Calculated properties

With MS-PBEl, we obtain for a neutral Mn vacancy in Cu2MnSiS4 in Pmn21 (32-atom cell, from the pure elements) (remark: doubtful: it includes the strain energy of another functional's geometry) a defect formation enthalpy ΔH_f of 1.96 eV. With HSE06 hybrid DFT, we obtain for a neutral Ni vacancy in MoNi3 in P63/mmc (24-atom cell, Ni-rich) (remark: doubtful: it includes the strain energy of another functional's geometry) a defect formation enthalpy ΔH_f of 1.70 eV. Calculations on the neutral point defect Hᵢ in tetragonal LaMg₅Ba₄ in P4/mmm (40-site supercell, all Δμ = 0 relative to the elemental phases) with r2SCAN+D4 (remark: doubtful: it includes the strain energy of another functional's geometry) yield a defect formation enthalpy ΔH_f of -0.64 eV. Calculations on the neutral point defect Oᵢ in monoclinic BiLaO₃ in P2₁/c (40-site supercell, all Δμ = 0 relative to the elemental phases) with r2SCAN meta-GGA yield a defect formation enthalpy ΔH_f of 0.40 eV. Calculations on a neutral V-on-Au antisite (site 2 of 5) in VPd3Au12 in P4/mmm (32-atom cell, from the pure elements) with r2SCAN meta-GGA yield a defect formation enthalpy ΔH_f of -0.47 eV. With PET-MAD-S 1.6 (machine-learned potential), we obtain for the neutral point defect Vac_{Pd} (site 1 of 2) in tetragonal AuPd₃ in I4/mmm (Au-rich environment, 32 atoms per supercell) a defect formation enthalpy ΔH_f of 1.05 eV. Calculations on a neutral Ti-on-Nb antisite in TiNb2Sb in P42/mmc (32-atom cell, from the pure elements) with MS0 (remark: doubtful: it includes the strain energy of another functional's geometry) yield a defect formation enthalpy ΔH_f of -0.10 eV. With optPBE-vdW, we obtain for the neutral point defect Vac_{Mn} (site 2 of 2) in rhombohedral Mn₂YSi in R3m (32-site supercell, all Δμ = 0 relative to the elemental phases) (remark: doubtful: it includes the strain energy of another functional's geometry) a defect formation enthalpy ΔH_f of 1.75 eV. Calculations on the neutral point defect Hᵢ in hexagonal PdNbGe in P-62m (27-site supercell, all Δμ = 0 relative to the elemental phases) with HSE06 hybrid DFT (remark: doubtful: it includes the strain energy of another functional's geometry) yield a defect formation enthalpy ΔH_f of 0.33 eV. Calculations on the neutral point defect Vac_{Al} in tetragonal AlMn₅Ta₄ in P4/mmm (40-site supercell, all Δμ = 0 relative to the elemental phases) with r2SCAN+rVV10 (remark: doubtful: it includes the strain energy of another functional's geometry) yield a defect formation enthalpy ΔH_f of 2.27 eV. With MACE-MPA-0 (machine-learned potential), we obtain for a neutral Cl vacancy in TlCdCrCl6 in P312 (27-atom cell, from the pure elements) a defect formation enthalpy ΔH_f of 2.09 eV. With HSE06 hybrid DFT, we obtain for a neutral In-on-Sb antisite in In2AsSb in Pmc21 (32-atom cell, from the pure elements) (remark: doubtful: it includes the strain energy of another functional's geometry) a defect formation enthalpy ΔH_f of 1.86 eV.